Calculations on the reaction O-H* + Hf(OiPr)4 → O-Hf(OiPr)3* + iPrOH (Hf(OiPr)4 = tetraisopropoxohafnium) at a full inhibitor layer of acetic acid (bound by AcOH + OH* → C2H3O2* + H2O; 3.4 per nm²), less one molecule per cell, on a-SiO$_{2}$ slab with 4.1 surface OH per nm² (1.45 nm² cell, gas at 10 Pa) with transition-state theory on ωB97M-V//r2SCAN+rVV10 (remark: not checked against measurements; an unconfirmed saddle; one patch of a glass that a learned potential made; the separated products may be too high; the slab has a lower form; with estimated vibrations) yield a log10 of the site-normalized net reaction rate in s⁻¹ at 150 °C, with competing channels neglected of 3.2, a log10 of the site-normalized net reaction rate in s⁻¹ at 250 °C, with competing channels neglected of 4.0 and a log10 of the site-normalized net reaction rate in s⁻¹ at 350 °C, with competing channels neglected of 3.7. With r2SCAN, we obtain for a Ga atom (with a share of the trapped electrons; neighbours O at 1.89, 1.90 and 1.91 Å; nearest metal Zn at 2.49 Å; 3.44 Å from the defect) at interstitial H (charge -1; as a hydroxyl; nearest metals In at 2.5 Å, Zn at 2.6 Å, In at 2.8 Å, Zn at 2.8 Å and Zn at 2.8 Å) in low-density amorphous InGaZnO$_{4}$ (4.75 g/cm³) (remark: a learned potential made the glass; metals trap two of the electrons, and in HSE06 such forms are almost never as stable as charge +1; includes a lasting rearrangement of the glass) a Δn$_{s}$ in the atomic sphere relative to the same atom without the defect of 0.09.